Simulation summary

Compound	System	Functional	Remark	Result
monoclinic HfO₂	substitutional sulfur impurity at the oxygen site (S(O)), O site surrounded by 3 Hf atoms averaging 2.08 Å away, m_tot(q = +6) = 0 μB, m_tot(q = +5) = 1 μB, q = +6 not in its ground-state configuration	r²SCAN	it has rearranged away from the named sites; the same atoms are lower as another defect; one charge is never the lowest (negative U); an unsure charge correction; one vibration describes it poorly; the host also self-traps holes; such barriers missed their lab check, and real ones can be far lower	classical capture barrier from the configuration-coordinate curves (hole capture at charge +5) 0.81 eV
amorphous oxide with a metal composition of In:Ga:Zn = 4:2:3	O atom (bonded to 1 In and 3 Zn at 1.93 to 2.25 Å), melt-quench model no. 6, without defects	r2SCAN with semicore states	such values missed their lab check; a learned potential made the glass; the sign means little, as η is near 1	quadrupole coupling C_Q of ¹⁷O 2.15 MHz